First-principles data

Calculations on the (11-20) surface of ScCuOS [R-3m] (5.4 Å film) with DFT-LDA yield an EA of 3.8 eV.
With DFT (PBEsol), we obtain for YAg$_2$In [Fm$\bar{3}$m] an electronic density of states near the Fermi level (within about 0.4 eV) of 0.385 states/eV per atom.